Simulation summary

Formula	System	Method	Remark	Reverse activation barrier from the separately adsorbed products [eV]	Energy of the transition state relative to the gas-phase reactant [eV]
reaction SiH4* → SiH3* + H* on Ni-terminated δ-Ni2Si(100) (axes b < a < c) precovered with 1.9 (EtCp) per nm²	periodic surface cell of 1.57 square nanometres	rev-vdW-DF2	this method missed its lab check on clean surfaces' barriers; the top lies below the separated reactants or products	-0.12	-1.29